Computed values

formula  symmetry  system  functional  remark  magnetic moment [μB per atom]
Au1 Co1 In1  #156  -  HSE06 hybrid DFT  -  0.61
K2MnI5  I4mm  (100) surface, 4.2 Å film  GGA-PBEsol  -  0.50
LiTiSi2O6 pyroxene  -  -  HSE06 hybrid DFT  -  0.10
Co1 Rh4  #87  -  HSE06 hybrid DFT  -  0.81
Pt2 Rh1 Zn1  #139  -  HSEsol  -  0.37
VCr2CoRh4  I4/mmm  -  r2SCAN meta-GGA  doubtful  0.62
Pt3 Ti2 Zn1  #12  -  r2SCAN meta-GGA  -  0.14
Ag2 Cu1 Ni4  #63  -  GGA-PBEsol  -  0.30
Mg1 O3 V1(010) slab  #63  5.1 Å film  HSE06 hybrid DFT  -  0.20
O8 U3(10-10) slab  #189  17.6 Å film  GGA-PBEsol  -  0.18
Ta3WMn2  -  (101) film, about 12 Å thick ({310} on the underlying cubic axes), with Fe for the outermost Mn  HISS  -  0.21
Fe3 Pt1(100) slab  #139  3.7 Å film  r2SCAN meta-GGA  -  2.51
CeGaO3  R-3c  -  r2SCAN meta-GGA  -  0.20
F5 Rb2 V1  #71  -  HSE06 hybrid DFT  -  0.25
Ag1 Dy1 Pb1  #186  -  r2SCAN meta-GGA  -  1.61
Mn1 Ni9 Pt2  -  thin film exposing the (0001) face, about 12 Å thick ({111} on the underlying cubic axes), with Pd for the outermost Ni  HISS  -  0.90